crystal  symmetry  case  experiment  functional  result
hexagonal ordered Ta₀.₅Nb₀.₅C  P6̄m2  Hf-on-Nb substitution (Hf_Nb), 11.1% Hf-doped  -  PBE  a 3.062 Å; lattice parameter c 5.756 Å; mean distance between the dopant and its 6 nearest neighbours 2.338 Å; atomic volume change ΔΩ/Ω0 0.770 %
δ-WN  P-6m2  -  a = 2.893, c = 2.826 Å (hexagonal, WC type (Bh), possibly oxygen-containing), density 15940 kg/m³ (hexagonal)  PBEsol  a 2.841 Å; lattice parameter c 2.880 Å; ρ 16.32 g/cm^3; average nearest-neighbor distance 2.183 Å; minimum distance between any two atoms 2.183 Å
beta-N₂SZr₂  -  As-on-S substitution (As_S), 12.5% As-doped  -  r2SCAN  a 3.617 Å; lattice parameter c 12.97 Å; mean distance between the dopant and its 12 nearest neighbours 3.022 Å; atomic volume change ΔΩ/Ω0 0.782 %
tetragonal ordered Zr₀.₅Hf₀.₅N  P4/mmm  -  -  PBEsol  a 3.197 Å; lattice parameter c 4.529 Å
tetragonal Al₂LaO₆Y  I4̄2m  -  -  PBEsol  a 5.257 Å; lattice parameter c 7.538 Å; ρ 6.021 g/cm^3; average nearest-neighbor distance 1.993 Å; mean Al–neighbor distance (6 nearest neighbors) 1.894 Å
trigonal C₄Si₃V  P3m1  N-on-C substitution (N_C) (site 3 of 4), on 1 of 16 sublattice sites  -  PBEsol  a 3.080 Å; lattice parameter c 10.30 Å; mean distance between the dopant and its 4 nearest neighbours 1.917 Å; atomic volume change ΔΩ/Ω0 -0.650 %
tetragonal ordered Ba₀.₅Sr₀.₅TiO₃  P4mm  Zr-on-Ti substitution (Zr_Ti) (6-fold site), on 1 of 6 sublattice sites  -  PBE  a 4.008 Å; lattice parameter c 8.176 Å; mean distance between the dopant and its 6 nearest neighbours 2.087 Å; atomic volume change ΔΩ/Ω0 2.142 %
HfTiSi2  -  (010) film, about 10 Å thick (on the ordered crystal's own axes)  -  PBE  a 3.719 Å; lattice parameter b 6.748 Å; average nearest-neighbor distance 2.516 Å; z_max − z_min of the atomic positions 9.333 Å
hexagonal ordered Ge₀.₇₅Si₀.₂₅  P6₃mc  Sb-on-Si substitution (Sb_Si), on 1 of 8 sublattice sites  -  PBEsol  a 4.000 Å; lattice parameter c 13.06 Å; mean distance between the dopant and its 4 nearest neighbours 2.632 Å; atomic volume change ΔΩ/Ω0 2.144 %
Sn5Ge3Si2  Cm  In substituting for Sn (next to 4 Sn), 1 in 15  -  r2SCAN  a 7.390 Å; lattice parameter b 4.268 Å; lattice parameter c 17.97 Å; mean distance between the dopant and its 4 nearest neighbours 2.747 Å; atomic volume change ΔΩ/Ω0 -0.422 %
B2 CuSc  Pm3̄m  -  a = 3.256 Å (CsCl type, 298 K)  PBE  a 3.262 Å
tetragonal HINaRb  P4mm  -  -  PBE  a 4.335 Å; lattice parameter c 7.442 Å; ρ 2.806 g/cm^3; average nearest-neighbor distance 2.681 Å; minimum distance between any two atoms 2.194 Å
trigonal ordered NbS₁.₅Se₀.₅  P3m1  -  -  PBE+D3(BJ)  a 3.335 Å; lattice parameter c 24.22 Å
monoclinic ordered Ge₀.₈Si₀.₂  C2/m  -  -  PBE  a 13.37 Å; lattice parameter b 4.039 Å; lattice parameter c 9.871 Å
orthorhombic CuIn₅Ni₆  Pmm2  Pb-on-In substitution (Pb_In) (site 5 of 5), 20% Pb-doped  -  PBEsol  a 4.258 Å; lattice parameter b 5.165 Å; lattice parameter c 8.914 Å; mean distance between the dopant and its 6 nearest neighbours 2.589 Å; atomic volume change ΔΩ/Ω0 1.327 %
tetragonal ordered Ga₀.₂₅Al₀.₇₅P₀.₅Sb₀.₅  P4̄m2  -  -  PBE  a 4.150 Å; lattice parameter c 11.65 Å
orthorhombic HfO₄W  Cmmm  -  -  PBEsol  a 6.767 Å; lattice parameter b 6.940 Å; lattice parameter c 3.023 Å
hexagonal NbSSe  P6̄m2  As-on-Se substitution (As_Se), on 1 of 8 sublattice sites  -  PBE+D3(BJ)  a 3.354 Å; lattice parameter c 12.18 Å; mean distance between the dopant and its 3 nearest neighbours 2.588 Å; atomic volume change ΔΩ/Ω0 -0.629 %
orthorhombic FeMoP  Pnma  -  -  PBEsol  a 5.842 Å; lattice parameter b 3.638 Å; lattice parameter c 6.660 Å; ρ 8.577 g/cm^3; average nearest-neighbor distance 2.273 Å; minimum distance between any two atoms 2.200 Å
orthorhombic AgAuO  Cmme  Cd-on-Au substitution (Cd_Au), on 1 of 8 sublattice sites  -  PBEsol  a 6.625 Å; lattice parameter b 7.688 Å; lattice parameter c 4.010 Å; mean distance between the dopant and its 2 nearest neighbours 2.124 Å; atomic volume change ΔΩ/Ω0 -1.388 %
rhombohedral Bi₃SbTe₆  R3m  As-on-Te substitution (As_Te) (site 4 of 6), 5.56% As-doped  -  r2SCAN+D3(BJ)  a 4.343 Å; lattice parameter c 61.94 Å; mean distance between the dopant and its 3 nearest neighbours 2.819 Å; atomic volume change ΔΩ/Ω0 -2.129 %
monoclinic O₃Sn₂Zn  P2₁/m  Au-on-Zn substitution (Au_Zn), on 1 of 4 sublattice sites  -  PBE+D3(BJ)  a 6.162 Å; lattice parameter b 3.898 Å; lattice parameter c 8.371 Å; mean distance between the dopant and its 4 nearest neighbours 2.566 Å; atomic volume change ΔΩ/Ω0 -3.991 %
monoclinic ordered NbAs₀.₅P₀.₅  Pc  -  -  PBEsol  a 4.781 Å; lattice parameter b 4.780 Å; lattice parameter c 6.203 Å; ρ 7.405 g/cm^3; average nearest-neighbor distance 2.545 Å; cell angle beta (conventional cell) 112.7 °
rhombohedral ordered Ba₀.₂₅Sr₀.₇₅F₂  R3̄m  Na-on-Sr substitution (Na_Sr) (site 2 of 2), on 1 of 9 sublattice sites  -  PBEsol  a 4.155 Å; lattice parameter c 40.42 Å; mean distance between the dopant and its 8 nearest neighbours 2.548 Å; atomic volume change ΔΩ/Ω0 -0.058 %
trigonal ordered In₀.₅Al₀.₅As  P3̄m1  Be-on-Al substitution (Be_Al), on 1 of 9 sublattice sites  -  r2SCAN  a 3.857 Å; lattice parameter c 6.365 Å; mean distance between the dopant and its 6 nearest neighbours 2.587 Å; atomic volume change ΔΩ/Ω0 -0.920 %
monoclinic ordered Mg₀.₂₅Cd₀.₂₅Zn₀.₅O  Pm  F-on-O substitution (F_O) (next to 1 Cd, 2 Mg and 1 Zn), 25% F-doped  -  PBE  a 4.976 Å; lattice parameter b 3.327 Å; lattice parameter c 6.846 Å; mean distance between the dopant and its 4 nearest neighbours 2.255 Å; atomic volume change ΔΩ/Ω0 6.390 %
hexagonal silicon(IV) oxide  P6₂22  -  a = 5.02, c = 5.48 Å (β-quartz, single crystal, high-temperature phase, stable above 573 C), density 2.533 g/cm³ (β-quartz)  PBEsol  a 5.074 Å; lattice parameter c 5.553 Å; ρ 2.417 g/cm^3
monoclinic Ga₂Ge₂O₇  C2/c  -  -  PBE  a 7.384 Å; lattice parameter b 8.105 Å; lattice parameter c 9.966 Å; ρ 4.755 g/cm^3; average nearest-neighbor distance 1.779 Å; cell angle beta (conventional cell) 111.7 °
orthorhombic Al₂Co₃GeO₈  Imm2  Fe-on-Co substitution (Fe_Co) (6-fold site), on 1 of 6 sublattice sites  -  PBEsol  a 5.572 Å; lattice parameter b 5.834 Å; lattice parameter c 8.320 Å; mean distance between the dopant and its 6 nearest neighbours 2.051 Å; atomic volume change ΔΩ/Ω0 0.875 %
cubic lanthanum aluminium oxide  Pm3̄m  -  a = 3.81 Å (cubic, high-temperature phase, above 435 C); LaAlO3 (rhombohedral perovskite, R-3c): density 6.51 g/cm³  PBE  a 3.812 Å; ρ 6.409 g/cm^3; average nearest-neighbor distance 2.064 Å; mean La–neighbor distance (12 nearest neighbors) 2.696 Å
triclinic ordered In₀.₈₇₅Ga₀.₁₂₅As₀.₁₂₅Sb₀.₈₇₅  P1  Se-on-Sb substitution (Se_Sb) (site 2 of 7), on 1 of 14 sublattice sites  -  PBEsol  a 4.555 Å; lattice parameter b 7.858 Å; lattice parameter c 14.94 Å; mean distance between the dopant and its 4 nearest neighbours 2.788 Å; atomic volume change ΔΩ/Ω0 -0.228 %
monoclinic BiGe₂SbTe₅  Cm  -  -  PBE  a 13.71 Å; lattice parameter b 6.150 Å; lattice parameter c 9.760 Å; ρ 6.158 g/cm^3; average nearest-neighbor distance 2.831 Å; mean Bi–neighbor distance (6 nearest neighbors) 3.160 Å